With vdW-DF3-opt1, we obtain for Sn3Ge3Si [Cm] a theoretical energy separation between the highest filled and lowest empty states of 0.000 eV.
Calculations on a Zn dopant on a Pd site in TiPdSi [Pnma] (with 25% zinc) with LDA (VWN) yield a theoretical energy separation between the highest filled and lowest empty states of 0.000 eV.